Relaxed structures from a DFT study of OH on Te's site in free-standing monolayer GaTe

They can include metastable forms and reference structures, such as a clean host or a free molecule. Learned potentials proposed many of the starting structures, and made any amorphous part.

A slab (Ga72HOTe71, net moment 1 μB), relaxed in rev-vdW-DF2:
145
Lattice="24.6431 0 0 -12.3216 21.3416 0 0 0 21" pbc="T T F"
Te 0.046 2.398 7.91
Te 20.515 2.348 7.983
Te 4.163 2.368 7.968
Te 8.238 2.375 8.033
Te 12.329 2.37 8.04
Te 16.424 2.366 8.032
Te -2.043 5.905 8.045
Te 6.189 5.945 8.022
Te 10.292 5.938 8.044
Te 2.077 5.978 7.969
Te -0.006 9.48 8.044
Te 4.121 9.505 8.034
Te 8.234 9.502 8.044
Te 6.163 13.05 8.04
Te 4.083 16.582 8.035
Te 8.206 16.598 8.031
Te 2.026 20.144 8.035
Te 6.121 20.133 8.006
Te 10.237 20.15 7.982
Te -10.283 20.177 8.044
Te -6.169 20.154 8.043
Te 14.391 5.933 8.056
Te 18.494 5.928 8.055
Te -4.103 9.464 8.088
Te 12.34 9.496 8.064
Te 16.44 9.488 8.079
Te -6.167 13.038 8.095
Te -2.068 13.032 8.066
Te 2.04 13.032 8.051
Te 10.28 13.054 8.056
Te 14.383 13.051 8.078
Te -8.231 16.613 8.087
Te -4.123 16.591 8.066
Te -0.022 16.587 8.054
Te 12.327 16.609 8.055
Te -2.07 20.15 8.051
Ga 24.601 0.06 9.223
Ga 22.621 3.491 9.223
Ga 2.104 3.586 9.228
Ga 4.107 0.03 9.302
Ga 8.202 0.007 9.321
Ga 12.306 -0.001 9.321
Ga 18.488 3.542 9.3
Ga 6.178 3.568 9.289
Ga 10.283 3.564 9.319
Ga 14.38 3.555 9.321
Ga -4.084 7.08 9.347
Ga 0.026 7.099 9.304
Ga 4.125 7.124 9.29
Ga 8.236 7.127 9.314
Ga 12.339 7.121 9.333
Ga 16.444 7.11 9.342
Ga -2.046 10.662 9.346
Ga 2.053 10.657 9.322
Ga 6.174 10.681 9.32
Ga 10.282 10.683 9.333
Ga -0.011 14.217 9.336
Ga 4.098 14.215 9.321
Ga 8.214 14.233 9.321
Ga 12.326 14.243 9.342
Ga -10.286 17.822 9.347
Ga -6.165 17.796 9.345
Ga -2.069 17.781 9.336
Ga 2.036 17.775 9.319
Ga 6.14 17.771 9.3
Ga 10.258 17.798 9.299
Ga 4.084 21.331 9.3
Ga 8.179 21.321 9.267
Ga -6.15 10.661 9.367
Ga 14.388 10.678 9.353
Ga -8.218 14.242 9.367
Ga -4.109 14.227 9.356
Ga 24.425 0.138 11.678
Ga 22.602 3.297 11.678
Ga 2.102 3.585 11.72
Ga 6.189 3.579 11.748
Ga 4.141 7.128 11.748
Ga 8.136 21.296 11.727
Ga 8.189 0.011 11.779
Ga 12.298 -0.001 11.778
Ga 4.08 0.061 11.759
Ga 18.484 3.536 11.757
Ga 10.285 3.563 11.776
Ga 14.381 3.552 11.777
Ga -4.037 7.009 11.806
Ga 0.038 7.06 11.761
Ga 8.243 7.131 11.77
Ga 12.342 7.12 11.79
Ga 16.453 7.106 11.799
Ga -6.137 10.644 11.826
Ga -2.042 10.646 11.802
Ga 2.05 10.644 11.78
Ga 6.174 10.683 11.776
Ga 10.283 10.686 11.79
Ga 14.39 10.68 11.811
Ga -4.11 14.227 11.813
Ga -0.012 14.213 11.793
Ga 4.094 14.208 11.778
Ga 8.213 14.235 11.777
Ga -8.226 14.262 11.825
Ga 12.327 14.253 11.799
Ga -6.177 17.808 11.8
Ga -2.073 17.782 11.793
Ga 2.032 17.773 11.776
Ga 6.129 17.761 11.757
Ga 10.25 17.798 11.757
Ga -10.324 17.898 11.806
Ga 4.071 21.327 11.757
O -0.668 1.986 12.361
H 0.194 2.483 12.43
Te 20.522 2.307 13.025
Te 4.137 2.419 13.038
Te 8.226 2.386 13.046
Te 16.433 2.352 13.041
Te -1.945 5.708 12.994
Te 2.11 5.93 13.039
Te 6.186 5.943 13.031
Te 4.126 9.489 13.047
Te 4.086 16.581 13.049
Te 8.2 16.612 13.041
Te 2.027 20.147 13.05
Te 6.11 20.127 13.035
Te 10.204 20.176 13.026
Te -10.404 20.36 12.994
Te 12.33 2.369 13.058
Te 10.284 5.934 13.057
Te 14.392 5.919 13.066
Te 18.506 5.888 13.065
Te -4.068 9.411 13.074
Te 0.006 9.431 13.056
Te 8.227 9.497 13.057
Te 12.33 9.491 13.074
Te 16.438 9.473 13.09
Te -6.163 13.041 13.088
Te -2.057 13.022 13.081
Te 2.044 13.018 13.059
Te 6.162 13.051 13.059
Te 10.268 13.062 13.065
Te 14.369 13.057 13.089
Te -4.127 16.607 13.081
Te -0.016 16.59 13.063
Te 12.298 16.64 13.064
Te -8.259 16.67 13.073
Te -6.205 20.188 13.055
Te -2.08 20.161 13.058

A slab (Ga72HOTe71, charge -1), relaxed in rev-vdW-DF2:
145
Lattice="24.6431 0 0 -12.3216 21.3416 0 0 0 21" pbc="T T F"
Te 20.42 2.329 7.792
Te -0.049 2.446 7.786
Te -2.078 6.013 7.783
Te 16.357 2.363 7.908
Te 14.343 5.952 7.947
Te 18.447 5.957 7.901
Te 8.198 2.361 7.987
Te 12.282 2.368 7.952
Te 2.078 5.883 8.003
Te 6.16 5.933 8.006
Te 10.251 5.945 7.989
Te -4.13 9.51 7.963
Te 0.014 9.477 7.963
Te 4.118 9.473 8.029
Te 8.215 9.512 8.025
Te 12.306 9.527 8.005
Te 16.404 9.53 7.973
Te -2.052 13.034 7.993
Te 2.064 13.026 8.009
Te -6.177 13.071 8.01
Te 6.18 13.061 8.045
Te 10.275 13.093 8.048
Te 14.361 13.098 8.039
Te -4.117 16.593 8.025
Te -0.002 16.579 8.001
Te 4.111 16.584 8.002
Te -2.066 20.138 7.989
Te 2.034 20.135 7.966
Te 6.143 20.144 7.963
Te 10.292 20.242 8.022
Te 4.102 2.328 8.052
Te 8.246 16.648 8.053
Te -8.239 16.652 8.082
Te 12.341 16.671 8.082
Te -6.18 20.148 8.05
Te -10.315 20.234 8.163
Ga 22.455 3.625 9.036
Ga 18.443 3.555 9.128
Ga 16.413 0.002 9.216
Ga 20.507 0.04 9.238
Ga 1.946 3.477 9.224
Ga 10.247 3.559 9.249
Ga 14.338 3.567 9.208
Ga -4.101 7.099 9.17
Ga -0.03 7.072 9.186
Ga 16.411 7.136 9.209
Ga -2.049 10.648 9.242
Ga -0.01 21.339 9.24
Ga 6.151 3.554 9.272
Ga 4.096 7.09 9.296
Ga 8.206 7.127 9.281
Ga 12.309 7.139 9.253
Ga 2.047 10.65 9.279
Ga -6.17 10.686 9.259
Ga 6.159 10.681 9.309
Ga 10.264 10.711 9.3
Ga 14.365 10.712 9.28
Ga -4.102 14.217 9.286
Ga 0.002 14.207 9.277
Ga 4.103 14.225 9.296
Ga -8.215 14.263 9.319
Ga 8.224 14.28 9.325
Ga 12.32 14.296 9.334
Ga -6.152 17.788 9.339
Ga -2.053 17.773 9.28
Ga 2.054 17.775 9.265
Ga 6.15 17.803 9.282
Ga 10.287 17.901 9.322
Ga -4.109 21.334 9.282
Ga -0.044 0.197 9.402
Ga -10.271 17.856 9.421
Ga -8.202 21.33 9.414
Ga 22.507 3.284 11.469
Ga -0.671 1.219 11.596
Ga 18.405 3.564 11.585
Ga -0.021 6.99 11.644
Ga 20.595 6.985 11.631
Ga 16.414 0.004 11.673
Ga 20.482 0.027 11.713
Ga 2.113 3.33 11.696
Ga 6.224 3.555 11.724
Ga 10.273 3.56 11.705
Ga 14.341 3.567 11.663
Ga 8.214 7.129 11.738
Ga 12.318 7.137 11.71
Ga 16.419 7.134 11.664
Ga -6.138 10.629 11.715
Ga -2.039 10.605 11.699
Ga 2.039 10.611 11.735
Ga 14.372 10.71 11.737
Ga -4.085 14.189 11.743
Ga 0.007 14.189 11.734
Ga -2.037 17.762 11.737
Ga 2.062 17.77 11.723
Ga 6.156 17.799 11.737
Ga -4.069 21.318 11.738
Ga 0.011 21.337 11.696
Ga 4.082 7.029 11.754
Ga 6.153 10.668 11.768
Ga 10.267 10.713 11.758
Ga -8.185 14.241 11.775
Ga 4.1 14.213 11.753
Ga 8.238 14.306 11.784
Ga 12.324 14.314 11.791
Ga -6.132 17.768 11.797
Ga 10.347 18.005 11.78
Ga -10.237 17.91 11.88
Ga -8.188 21.245 11.876
O 0.883 2.019 12.553
Te -2.015 5.661 12.844
H 1.42 1.273 12.919
Te 16.388 2.388 12.92
Te 20.404 2.425 12.903
Te 1.994 5.764 12.948
Te 18.469 5.914 12.894
Te -4.079 9.369 12.936
Te 4.221 2.36 13.032
Te 8.259 2.362 13.005
Te 12.322 2.373 12.97
Te 6.181 5.917 13.021
Te 10.278 5.932 12.989
Te 14.378 5.934 12.952
Te -0.013 9.364 12.961
Te 4.09 9.431 13.016
Te 8.223 9.495 13.028
Te 12.324 9.5 13.006
Te 16.424 9.482 12.981
Te -6.131 12.99 13.015
Te -2.036 12.972 12.998
Te 2.05 12.991 13.013
Te 6.17 13.062 13.03
Te 10.276 13.081 13.049
Te 14.379 13.07 13.034
Te -4.063 16.553 13.03
Te 0.019 16.568 13.002
Te 4.107 16.591 13.015
Te 8.259 16.719 13.016
Te -2.005 20.142 13
Te 2.059 20.157 12.973
Te 6.119 20.174 12.988
Te 10.349 20.463 12.964
Te -8.18 16.583 13.071
Te 12.317 16.683 13.079
Te -6.049 20.13 13.075
Te -10.165 20.169 13.217
